Simulation summary

NbV₃O₁₀ (Pc)
functional: r2SCAN+U
shear modulus: 64 GPa
modulus of elasticity: 164 GPa

Ra₂CaWO₆ (Fm3̄m)
functional: r2SCAN+U
shear modulus: 70 GPa
modulus of elasticity: 175 GPa

K₃Cu₅Se₅ (C222₁)
functional: r2SCAN+rVV10
shear modulus: 14 GPa
modulus of elasticity: 36 GPa

Si₈BC₈P (P3m1)
functional: r2SCAN+rVV10
shear modulus: 199 GPa
modulus of elasticity: 459 GPa

BaSbSe₂F (Pmn2₁)
functional: r2SCAN+rVV10
shear modulus: 9 GPa
modulus of elasticity: 26 GPa

Fe4GeSi3 (Im-3m)
functional: GGA-PBEsol
shear modulus: 103 GPa
modulus of elasticity: 270 GPa

Ga₃AsSe₂ (P3m1)
functional: r2SCAN+rVV10
shear modulus: 24 GPa
modulus of elasticity: 59 GPa

TaSiAs (P4/nmm)
functional: r²SCAN
shear modulus: 110 GPa
modulus of elasticity: 271 GPa

orthorhombic Y₂TiO₅ (Pnma)
functional: r2SCAN+rVV10
shear modulus: 72 GPa
modulus of elasticity: 187 GPa

SrGe₃Si₄ (Cm)
functional: r²SCAN
shear modulus: 44 GPa
modulus of elasticity: 108 GPa

6R-CaSi2 (R-3m)
functional: r2SCAN+rVV10
shear modulus: 45 GPa
modulus of elasticity: 110 GPa

ZnGaF5 (P-1)
functional: r²SCAN
shear modulus: 33 GPa
modulus of elasticity: 86 GPa

ilmenite-type ZnSnO₃
functional: r2SCAN+rVV10
shear modulus: 52 GPa
modulus of elasticity: 143 GPa

LiAl4 (I4/m)
functional: r²SCAN
shear modulus: 41 GPa
modulus of elasticity: 103 GPa

CuVO₂ (C2/m)
functional: r2SCAN+U
shear modulus: 50.7 GPa
modulus of elasticity: 138 GPa

Ga₂Se₅ (C2/m)
functional: r2SCAN+rVV10
shear modulus: 16 GPa
modulus of elasticity: 39 GPa